Simulation summary

formula  symmetry  case  theory  remark  result
AuRu3Hf8  P4/mmm  -  PBEsol  -  average volume per atom 18.5 Å^3/atom
Cd7S3Te4  R3m  -  SevenNet-0 (machine-learned potential)  -  average volume per atom 31.8 Å^3/atom
Ga5Ir2  C2/c  -3% [010] uniaxial strain  vdW-DF-cx  -  theoretical VBM–CBM gap 0.00 eV
Al3Ru2  I4/mmm  -  HSE06  -  density of states within about 0.2 eV of the Fermi energy 0.186 states/eV per atom
orthorhombic BaSiO3  -  (100) plane strained biaxially by -2.4%  CHGNet 0.3.0 (machine-learned potential)  -  strain energy per atom 6.081 meV atom⁻¹; ⟨σ∥⟩ (tension positive) -2.436 GPa
Mo3Ru5  P4/mmm  in the W5Mo3 lattice  r²SCAN  -  bulk modulus K 177 GPa
RuFeP2  P21/m  +1% biaxial strain in the (001) plane, other dimensions held  PET-OMat-S (machine-learned potential)  -  strain energy per atom 3.476 meV atom⁻¹; ⟨σ∥⟩ (tension positive) 4.352 GPa
W3TaSi8  C2/m  -  PET-OMAD-S (machine-learned potential)  -  formation energy from the elements -0.45 eV/atom
Ruddlesden–Popper Ru2Sr3O7  I4/mmm  -2.4% biaxial strain in (001), no Poisson relaxation  PBEsol  -  density of states within about 0.4 eV of the Fermi energy 0.552 states/eV per atom; spin polarization near EF 1.07 %; maximum local spin moment 0.508 μ_B
CsGeTaS5  P-1  -  PBEsol  doubtful  electron band mass 0.48 m₀
AlCr2MoC2  P6_3/mmc  -  AM05  -  magnetization M 0.37 μB per atom
Ni2ZrSi  P6_3/mmc  -  r²SCAN  -  average volume per atom 13.7 Å^3/atom
Ge6SnSSe6  R3m  -  MACE-MPA-0 (machine-learned potential)  -  G_VRH 13.72 GPa; isotropic Young's modulus in the Voigt–Reuss–Hill (VRH) scheme 35.60 GPa; second-order elastic constant C11 76.81 GPa; second-order elastic constant C12 24.33 GPa; second-order elastic constant C13 23.83 GPa; second-order elastic constant C33 23.01 GPa
AlCrF6  R-3  -  PBEsol  doubtful  hole effective mass mh* harmonically averaged over directions 6.008 m₀
IrLa2O5  I4/m  (100) plane strained biaxially by -0.8%  MACE-MPA-0 (machine-learned potential)  -  strain energy per atom 1.116 meV atom⁻¹; ⟨σ∥⟩ (tension positive) -1.495 GPa
IrGe4  P3_121  (0001) plane strained biaxially by -4.5%  r²SCAN  -  average volume per atom 16.4 Å^3/atom
Os2Sb2TeS  P-1  -2.4% [010] uniaxial strain  PBEsol  -  electron band mass 0.49 m₀
ordered Sn0.5Ge0.5C2  P-3m1  -  MS1  -  average volume per atom 10.6 Å^3/atom
V2Ti2C3  R3m  (0001) plane strained biaxially by -2%  GFN1-xTB (tight binding)  -  strain energy per atom 6.849 meV atom⁻¹; ⟨σ∥⟩ (tension positive) -6.838 GPa
A15 V3Ir  Pm-3n  +2.4% biaxial strain in the (110) plane, other dimensions held  MACE-MPA-0 (machine-learned potential)  -  strain energy per atom 21.97 meV atom⁻¹; ⟨σ∥⟩ (tension positive) 10.18 GPa
ZrVS2Se2  P-3m1  -  rev-vdW-DF2  -  average volume per atom 21.2 Å^3/atom
W8Ta2Hf  C2/m  -  PET-MAD-S 1.6 (machine-learned potential)  -  bulk modulus K 203 GPa
NiPt6Ru  P4/mmm  -  r²SCAN  -  formation energy from the elements -0.03 eV/atom
Fe4Co2PtNi3  Amm2  -  PET-OMat-S (machine-learned potential)  -  bulk modulus K 155 GPa